harmonic transition-state theory on rev-vdW-DF2 predicts that Cl-precovered Mo(321) (7.2 × 10¹⁴ Cl cm⁻²): H₂* → 2 H* (1.11 nm² cell) (remark: this method missed its lab check on clean surfaces' barriers) has a log10 k_fwd (s⁻¹) at 200 °C of 13.0, a log10 k_fwd (s⁻¹) at 300 °C of 13.0, a log10 k_fwd (s⁻¹) at 400 °C of 13.0, a lg(k_rev/s⁻¹) at 300 °C, site-normalised, unit coverages of 5.1 and a log10(reaction probability per collision from the gas) at 300 °C, site blocking by the layer ignored of -0.3.
harmonic transition-state theory on optB88-vdW//rev-vdW-DF2 gives the reaction CHC(O)CC(O)O* → CC(O)CC(O)O* + H* on Ir(100) (remark: the same calculation in rev-vdW-DF2 missed its lab check on barriers) a log10 k_fwd (s⁻¹) at 200 °C of 3.6, a log10 k_fwd (s⁻¹) at 300 °C of 5.3, a log10 k_fwd (s⁻¹) at 400 °C of 6.5 and a lg(k_rev/s⁻¹) at 300 °C, site-normalised, unit coverages of 6.6.
harmonic transition-state theory on RPBE//rev-vdW-DF2 gives the reaction AlH(N(CH3)2)* → Al(N(CH3)2)* + H* on Al/Cu-terminated η2-CuAl(001) (axes b < c < a) a log10 k_fwd (s⁻¹) at 200 °C of 4.8, a log10 k_fwd (s⁻¹) at 300 °C of 6.2, a log10 k_fwd (s⁻¹) at 400 °C of 7.3 and a lg(k_rev/s⁻¹) at 300 °C, site-normalised, unit coverages of 8.6.
harmonic transition-state theory on rev-vdW-DF2 predicts that the reaction Hf(CH3)2Cp2* + H* → Hf(CH3)2(Cp)* + CpH* on Si-terminated HfSi(210) (axes b < c < a) (remark: this method missed its lab check on barriers; only an estimate, as no saddle converged) has a log₁₀(k_1/s⁻¹), forward step, per site with θ = 1 for each adsorbed reactant, T = 200 °C of 3.5, a log₁₀(k_1/s⁻¹), forward step, per site with θ = 1 for each adsorbed reactant, T = 300 °C of 5.1, a log₁₀(k_1/s⁻¹), forward step, per site with θ = 1 for each adsorbed reactant, T = 400 °C of 6.2 and a lg(k_rev/s⁻¹) at 300 °C, site-normalised, unit coverages of 1.7.
harmonic transition-state theory on rev-vdW-DF2 gives the formation of Rh(CO)₂* and CH₂CHCH₂* from Rh(CH₂CHCH₂)(CO)₂* on rhodium (111) precovered with NH at an areal density of 6.0 × 10¹⁴ cm⁻² (1.01 nm² cell) (remark: this method missed its lab check on clean surfaces' barriers; the layer rearranges into a higher form than its reference, and a lower one may exist; the barrier may be too high, as the path starts above the reactants' lowest state; DFT didn't follow the whole path; may be too fast, as any rise to the separated fragments isn't counted) a log10 k_fwd (s⁻¹) at 200 °C of -1.5, a log10 k_fwd (s⁻¹) at 300 °C of 0.9 and a log10 k_fwd (s⁻¹) at 400 °C of 2.5.
harmonic transition-state theory on r2SCAN+rVV10//rev-vdW-DF2 gives the reaction SiBrN(CH3)2* → SiN(CH3)2* + Br* on Si-terminated Mo5Si3(110) (remark: the same calculation in rev-vdW-DF2 missed its lab check on barriers) a log10 k_fwd (s⁻¹) at 200 °C of 8.0, a log10 k_fwd (s⁻¹) at 300 °C of 8.9, a log10 k_fwd (s⁻¹) at 400 °C of 9.4 and a lg(k_rev/s⁻¹) at 300 °C, site-normalised, unit coverages of 2.7.
harmonic transition-state theory on optB88-vdW//rev-vdW-DF2 gives the surface reaction CH₂NH* → CHNH* + H* over θ-CuAl₂(101) (Al/Cu termination) (remark: the same calculation in rev-vdW-DF2 missed its lab check on barriers) a log10 k_fwd (s⁻¹) at 200 °C of 2.2, a log10 k_fwd (s⁻¹) at 300 °C of 4.2, a log10 k_fwd (s⁻¹) at 400 °C of 5.7, a lg(k_rev/s⁻¹) at 300 °C, site-normalised, unit coverages of 6.8 and a log10 of the reaction probability per incident gas molecule at 300 °C of -0.1.
harmonic transition-state theory on RPBE//rev-vdW-DF2 gives Si₂Cl₆(ads) → 2 SiCl₃(ads) on CoSi₂(111) (Si-terminated) with a preadsorbed Cl coverage of 8.1 nm⁻² (1.12 nm² cell) (remark: the surface itself rearranges; the barrier may be too high, as the path starts above the reactants' lowest state; the layer rearranges into a higher form than its reference, and a lower one may exist; only an estimate, as no saddle converged; may be too fast, as any rise to the separated fragments isn't counted; further bonds break past the saddle; the reactant is unbound in this method, so this means little) a log10 k_fwd (s⁻¹) at 200 °C of -78.6, a log10 k_fwd (s⁻¹) at 300 °C of -62.8 and a log10 k_fwd (s⁻¹) at 400 °C of -51.7.
harmonic transition-state theory on rev-vdW-DF2 gives the reaction RhCl(CO)2* → RhCl(CO)* + CO* on Si-terminated MnP-type RhSi(011) (axes b < a < c) precovered with 3.8 N(CH3)2 per nm² (1.58 nm² cell) (remark: this method missed its lab check on clean surfaces' barriers; may be too fast, as any rise to the separated fragments isn't counted) a log10 k_fwd (s⁻¹) at 200 °C of 3.0, a log10 k_fwd (s⁻¹) at 300 °C of 4.8, a log10 k_fwd (s⁻¹) at 400 °C of 6.0 and a log10(reaction probability per collision from the gas) at 300 °C, site blocking by the layer ignored of 0.0.
harmonic transition-state theory on optB88-vdW//rev-vdW-DF2 gives the surface reaction SiHCl₃_ad → SiCl₃_ad + H_ad on Si-terminated MoSi₂(112) (tetragonal phase) in the presence of 8.1 coadsorbed Cl per nm² (1.24 nm² cell) (remark: the same calculation in rev-vdW-DF2 missed its lab check on clean surfaces' barriers; the surface itself rearranges; the layer has a lower arrangement that the search missed; the layer rearranges into a higher form than its reference, and a lower one may exist; may include a further rebuilding of the surface; may be too fast, as any rise to the separated fragments isn't counted) a log10 k_fwd (s⁻¹) at 200 °C of -13.8, a log10 k_fwd (s⁻¹) at 300 °C of -9.3 and a log10 k_fwd (s⁻¹) at 400 °C of -6.1.
harmonic transition-state theory on r2SCAN+rVV10//rev-vdW-DF2 predicts that RuO(chd)* → RuO* + chd* on the Ru(0001) surface (chd: 1,3-cyclohexadiene) (remark: the same calculation in rev-vdW-DF2 missed its lab check on barriers; an adsorbate's ring lies on the surface, and has nearly left its metal; the barrier may be too low, as DFT didn't follow the whole path) has a log10 k_fwd (s⁻¹) at 200 °C of 3.4, a log10 k_fwd (s⁻¹) at 300 °C of 5.1 and a log10 k_fwd (s⁻¹) at 400 °C of 6.3.
harmonic transition-state theory on r2SCAN+rVV10//rev-vdW-DF2 gives the reaction Ni(CH2CHCH2)(Cp)* + H* → Ni(Cp)* + CH3CHCH2* on Ni/Si-terminated NiSi(111) precovered with 2.6 H per nm² (1.16 nm² cell) (remark: the same calculation in rev-vdW-DF2 missed its lab check on clean surfaces' barriers; the layer rearranges into a higher form than its reference, and a lower one may exist; the path may rise further; only an estimate, as no saddle converged; may be too fast, as any rise to the separated fragments isn't counted) a log₁₀(k_1/s⁻¹), forward step, per site with θ = 1 for each adsorbed reactant, T = 200 °C of 5.5, a log₁₀(k_1/s⁻¹), forward step, per site with θ = 1 for each adsorbed reactant, T = 300 °C of 6.7 and a log₁₀(k_1/s⁻¹), forward step, per site with θ = 1 for each adsorbed reactant, T = 400 °C of 7.5.
harmonic transition-state theory on RPBE//rev-vdW-DF2 predicts that SiH₃F* → SiH₂F* + H* on Si-terminated ZrSi₂(021) (c < a < b) (remark: the barrier may be too low, as DFT didn't follow the whole path) has a log10 k_fwd (s⁻¹) at 200 °C of 10.1, a log10 k_fwd (s⁻¹) at 300 °C of 10.5, a log10 k_fwd (s⁻¹) at 400 °C of 10.8, a lg(k_rev/s⁻¹) at 300 °C, site-normalised, unit coverages of 2.1 and a log10 of the reaction probability per incident gas molecule at 300 °C of -5.5.
harmonic transition-state theory on RPBE//rev-vdW-DF2 predicts that the reaction Al(CH3)3* → Al(CH3)2* + CH3* on Al/Rh-terminated RhAl(110) precovered with 15.8 Al per nm² (1.01 nm² cell) (remark: the surface itself rearranges) has a log10 k_fwd (s⁻¹) at 200 °C of 12.6, a log10 k_fwd (s⁻¹) at 300 °C of 12.7, a log10 k_fwd (s⁻¹) at 400 °C of 12.7, a lg(k_rev/s⁻¹) at 300 °C, site-normalised, unit coverages of 9.1 and a log10 of the reaction probability per incident gas molecule at 300 °C of -3.5.
harmonic transition-state theory on r2SCAN+rVV10//rev-vdW-DF2 gives the reaction W((CH3)3CN)2(N(CH3)2)2* → W(CH3C(CH2)(CH3)N)((CH3)3CN)(N(CH3)2)2* + H* on Si-terminated tetragonal WSi2(112) (remark: the same calculation in rev-vdW-DF2 missed its lab check on barriers) a log10 k_fwd (s⁻¹) at 200 °C of -3.8, a log10 k_fwd (s⁻¹) at 300 °C of -0.9, a log10 k_fwd (s⁻¹) at 400 °C of 1.2 and a lg(k_rev/s⁻¹) at 300 °C, site-normalised, unit coverages of -6.7.
harmonic transition-state theory on rev-vdW-DF2 predicts that the Al(CH₃)₂–Br bond-breaking step Al(CH₃)₂Br* → Al(CH₃)₂* + Br* on Al-terminated D023-ZrAl₃(110) (remark: this method missed its lab check on barriers) has a log10 k_fwd (s⁻¹) at 200 °C of 12.0, a log10 k_fwd (s⁻¹) at 300 °C of 12.0, a log10 k_fwd (s⁻¹) at 400 °C of 12.1, a lg(k_rev/s⁻¹) at 300 °C, site-normalised, unit coverages of 11.3 and a log10 of the reaction probability per incident gas molecule at 300 °C of 0.0.